Computed values

r²SCAN+rVV10 predicts that Cl7CsK2Sn2 (Imm2) has a ΔE(VB1–VB2) of 0.53 eV. HSE06 gives Ac2CoCuO6 (C2/m) a calculated band-gap energy of 1.22 eV.